compound & system & theory & remark & result \\
\hline
hydroxylated (101) surface of α-cristobalite SiO$_2$, 4.9 OH nm⁻², all single silanols & reaction O-TaCl4* + BH3 → O-TaHCl3* + BH2Cl (ligand swap with a co-reactant; following O-H* + TaCl5 → O-TaCl4* + HCl; the grafted Ta is bonded to one O and one OH of the surface), A = 1.63 nm² per surface cell & transition-state theory on r²SCAN+rVV10 & not checked against measurements; the products lie above the transition state; the saddle may be that of another motion & lg(r/s⁻¹) per free surface site, gas → TS, 1 Torr, 100 °C -0.3; lg(r/s⁻¹) per free surface site, gas → TS, 1 Torr, 200 °C 0.7; lg(r/s⁻¹) per free surface site, gas → TS, 1 Torr, 300 °C 1.4; lg(r/s⁻¹) per free surface site, gas → TS, 1 Torr, 400 °C 1.8; log10 of the surface reaction rate constant in s⁻¹, starting from the adsorbed state, at 100 °C 0.2; log10 of the surface reaction rate constant in s⁻¹, starting from the adsorbed state, at 200 °C 3.4 \\
hydrogen-passivated Si(100)-2×1 surface with one H bonded to each dimer Si atom & reaction Si-H* + SiH4 → Si-SiH3* + H2 (ligand exchange on a hydrogen-ended surface), in-plane supercell area of 1.18 nm² & transition-state theory on HSE06-D3(BJ)//r²SCAN+rVV10 with a ωB97M-V cluster correction & not checked against measurements & log_10 r for barrier crossing from the gas phase (r in s⁻¹ per unoccupied site, p = 1 Torr, T = 100 °C) -31.5; log_10 r for barrier crossing from the gas phase (r in s⁻¹ per unoccupied site, p = 1 Torr, T = 200 °C) -24.1; log_10 r for barrier crossing from the gas phase (r in s⁻¹ per unoccupied site, p = 1 Torr, T = 300 °C) -19.3; log_10 r for barrier crossing from the gas phase (r in s⁻¹ per unoccupied site, p = 1 Torr, T = 400 °C) -15.9; base-10 logarithm of the forward reaction rate constant (s⁻¹) from the adsorbed complex at 100 °C -25.8; base-10 logarithm of the forward reaction rate constant (s⁻¹) from the adsorbed complex at 200 °C -17.8 \\